Cu2HgPbSe2Te2 (C2) was studied in MS-PBEl, where its DOS within ~0.2 eV of EF equals 0.255 states/eV per atom.

Within rMS-RPBEl, hexagonal MoVS2Se2 (P-6m2, #187) is found to have a DOS within ~0.2 eV of EF of 0.275 states/eV per atom, a degree of spin polarisation around EF of -46.41 % and a largest atomic spin magnetic moment of 0.986 μ_B.

Within hybrid DFT (HSE06), Ta3Ru3AgAl (Pmm2) (on the lattice of Mo3Ru3AgAl) is found to have a DOS within ~0.2 eV of EF of 0.468 states/eV per atom.

cubic Ag7Ge (Fm-3m, #225) was studied in hybrid DFT (HSE06), where its DOS within ~0.2 eV of EF equals 0.304 states/eV per atom.

Within hybrid DFT (HSE06), orthorhombic LaYMn4Si4 (Cmmm, #65) is found to have a DOS within ~0.2 eV of EF of 0.287 states/eV per atom, a degree of spin polarisation around EF of -37.67 % and a largest atomic spin magnetic moment of 4.138 μ_B.

Within DFT (PBEsol), orthorhombic WTiSi2 (Pmn2_1, #31) (-1.2% (010) biaxial strain) is found to have a DOS within ~0.2 eV of EF of 0.536 states/eV per atom, a strain energy per atom of 4.576 meV atom⁻¹ and a mean in-plane stress σ∥ (positive = tensile) of -4.037 GPa.

ZrWCoSi2 (I-4m2) was studied in DFT-LDA, where its DOS within ~0.2 eV of EF equals 0.916 states/eV per atom, its degree of spin polarisation around EF equals -30.99 % and its largest atomic spin magnetic moment equals 0.737 μ_B.

orthorhombic TaWCo6 (Pmm2, #25) (-2% (001) biaxial strain) was studied in hybrid DFT (HSE06) (remark: doubtful: the cells may be in different spin or electronic states, so their differences needn't come from the stated change), where its DOS within ~0.2 eV of EF equals 0.427 states/eV per atom, its degree of spin polarisation around EF equals -20.56 % and its largest atomic spin magnetic moment equals 1.483 μ_B.

Within vdW-DF-C09, trigonal Al4N2AsBi (P3m1, #156) (at 10 GPa) is found to have a DOS within ~0.2 eV of EF of 0.218 states/eV per atom.

Pd3Au3In2 (Pmmm) (-1.5% uniaxial strain along [001], other dimensions held) was studied in DFT (PBEsol) (remark: doubtful: the k-mesh, or the interpolation on it, may be too coarse), where its DOS within ~0.2 eV of EF equals 0.369 states/eV per atom.

Within DFT-LDA, trigonal WSn2S5Se (P3m1, #156) is found to have a DOS within ~0.2 eV of EF of 0.182 states/eV per atom.

monoclinic MnCo4Pt (P2/m, #10) (uniaxial strain ε = +1.5% along [100]) was studied in DFT (r2SCAN), where its DOS within ~0.2 eV of EF equals 0.650 states/eV per atom, its degree of spin polarisation around EF equals -51.59 % and its largest atomic spin magnetic moment equals 3.546 μ_B.